crystal; symmetry; case; theory; remark; result
MgO; -; two-dimensional structure; PBE; -; highest zone-centre vibration of the computed cell 633.8 cm⁻¹
Ru; #225; -; SevenNet-l3i5 (machine-learned potential); -; highest zone-centre vibration of the computed cell 157.4 cm⁻¹
SnO; #57; -; rev-vdW-DF2; -; highest zone-centre vibration of the computed cell 447.0 cm⁻¹
WS₂; -; two-dimensional structure; PBE; -; highest zone-centre vibration of the computed cell 425.3 cm⁻¹
HfZrS₃O; #71; ordered, space group Imm2, 57% unlike pairs; MACE-MPA-0 (machine-learned potential); -; "highest zone-centre vibration of the computed cell 442.6 cm⁻¹; energy relative to the Amm2 order 109.7 meV/atom"
La₂ScAlO₆; #124; -; SevenNet-l3i5 (machine-learned potential); -; "highest zone-centre vibration of the computed cell 770.2 cm⁻¹; energy relative to the I4/m order 15.68 meV/atom"
MgZnGe2O4; Cm; -; MACE-MPA-0 (machine-learned potential); -; "highest zone-centre vibration of the computed cell 565.1 cm⁻¹; energy relative to the Pm order with 50% unlike pairs 8.495 meV/atom"
GeO; #129; -; optB88-vdW; -; highest zone-centre vibration of the computed cell 444.8 cm⁻¹
MnSe; #166; biaxially strained by -2% in the (112̄0) plane; SevenNet-0 (machine-learned potential); -; "highest zone-centre vibration of the computed cell 195.1 cm⁻¹; energy relative to the unstrained cell 6.828 meV/atom; mean in-plane stress, positive in tension -2.775 GPa"
Cd₂CrO₄; #69; -; CHGNet 0.3.0 (machine-learned potential); "not the ground state; doubtful: it relaxed to a cell whose proportions differ from the given one's by over 8%"; highest zone-centre vibration of the computed cell 636.7 cm⁻¹
PbSnOBr₂; #71; -; SevenNet-0 (machine-learned potential); -; highest zone-centre vibration of the computed cell 388.0 cm⁻¹
Ti₄Si₃Ge; #12; -; PET-OMat-S (machine-learned potential); -; "highest zone-centre vibration of the computed cell 363.9 cm⁻¹; energy relative to the Fmmm order -4.720 meV/atom"